Calculated properties

crystal  case  method  remark  solute segregation energy from its most stable site in bulk Ru to the most favourable segregation site (negative for exothermic segregation) [eV]
P at the (11-22)[1-100] symmetric tilt grain boundary in hcp Ru  1.06 solute atoms per nm²  RPBE  the same calculation in r2SCAN missed its lab check  -0.61